RPBE run on GeLaPt2 (131) surface (space group Cmcm, orthorhombic) finished: adsorption energy of C by RPBE = 3.11 eV, adsorption energy of CH3 by RPBE = 0.56 eV, adsorption energy of C less that of CH3 by RPBE = 2.54 eV